First-principles data

Task: estimate the PBEsol result for Fe7NiN2 (space group I4/mmm, no. 139).
Answer: elastic Debye temperature 482.9 K

Q: What does PBEsol give for AlSnGe2C3N (space group Pm, no. 6)?
A: The highest zone-centre vibration of the computed cell is 778.6 cm⁻¹ and the energy of mixing from AlSn3C3N and AlGe3C3N in the Pm structure is 46.74 meV/atom.

Task: estimate the HSEsol result for CaZrCu2 (space group P4/mmm) (on the lattice of CaZrIr2).
Answer: density of states within about 0.2 eV of the Fermi level 0.692 states/eV per atom

Q: What does r2SCAN give for Co2PtPdSi2 (space group P4mm, no. 99) (uniaxial strain ε = +0.75% along [110])?
A: The volume is 12.6 Å³/atom.

Q: What does r²SCAN+rVV10+SOC give for ScHfZr3 (space group Cm, no. 8) (+0.8% isotropic strain within the (001) plane)?
A: The density of states within about 0.2 eV of the Fermi level is 1.418 states/eV per atom.

Task: estimate the LDA result for BaSrZr2O6 (space group R3, no. 146) (remark: doubtful: it includes the strain energy of another functional's geometry).
Answer: energy of mixing from SrZrO3 and BaZrO3 in the R-3 structure 0.106 meV/atom

Task: estimate the HSE06 result for ordered AlP0.6As0.4 (space group I-4m2, no. 119).
Answer: computed smallest direct gap 2.325 eV

Task: estimate the BEEF-vdW result for Pb3Cd2S3Te2 (space group R3m, no. 160) (remark: doubtful: it includes the strain energy of another functional's geometry).
Answer: energy of formation -0.47 eV/atom